Computed values

Tl3Pb2UTe6 in C2/m | r2SCAN+rVV10 | mean electron effective mass 3.60 electron masses
CaMn7O12 in Im-3 | r2SCAN+U | electrons per atom (filled shells, Mn 3d) 4.9 | band centre from the Fermi level (filled shells, Mn 3d) -4.69 eV | electrons per atom (filled shells, O 2p) 5.1 | band centre from the Fermi level (filled shells, O 2p) -4.38 eV
Ag5Au2Ga2 in C2/m | DFT (r2SCAN) | electrons per atom (filled shells, Ga 4p) 2.6 | band centre from the Fermi level (filled shells, Ga 4p) -3.37 eV
Cs5KI6 in C2/m | r2SCAN+rVV10 | formation energy -1.7 eV per atom
Rb2FeSbF6 in I4/mmm | r2SCAN+U | electron density of states mass 13 m_e | effective density of conduction states at 300 K 1.2e+21 per cm³ | distance to the next conduction band of its spin 1.16 eV | hole mass 4.5 m_e | hole density of states mass 5.9 m_e | effective density of valence states at 300 K 3.6e+20 per cm³
NiPdPtCu in I-4m2 | DFT (r2SCAN) | mean Bader basin volume (Ni) 10.4 Å³ | mean Bader basin volume (Pd) 14.7 Å³ | mean Bader basin volume (Pt) 17.4 Å³ | mean Bader basin volume (Cu) 10.3 Å³
HfTiRh in P4/nmm | DFT (r2SCAN) | mean interband ε2 from 800 to 2500 nm 45
CaAgNiF6 in C2/c | r2SCAN+U | electron mass (at 27° from [101]) 1.2 m_e | electron mass (at 2° from [10−1]) 4.4 m_e | electron mass (along b) 30 m_e
K2TiTeO6 in R3 | DFT (r2SCAN) | mean electron effective mass 1.10 electron masses
Ba3Fe2ScO8 in P2/c | r2SCAN+U | magnetisation 0.48 T | spin polarisation at Fermi level 100 %
CaCuMnSe3 in P2_1/m | DFT (r2SCAN) | electrons per atom (filled shells, Cu 3d) 9.7 | band centre from the Fermi level (filled shells, Cu 3d) -2.41 eV | electrons per atom (filled shells, Mn 3d) 5.3 | band centre from the Fermi level (filled shells, Mn 3d) -3.31 eV | electrons per atom (filled shells, Se 4p) 5.0 | band centre from the Fermi level (filled shells, Se 4p) -2.96 eV
CaCuGa in C2/m | DFT (r2SCAN) | mean Bader charge (Ca) 1.35 e | mean Bader charge (Cu) -0.72 e | mean Bader charge (Ga) -0.63 e